[AM05] Y4AlGaSi4 (C2/m): E_form = -0.79 eV per atom
[PET-OMat-S (machine-learned potential)] MgLu2N (P63/mmc, no. 194): E_form = -0.88 eV per atom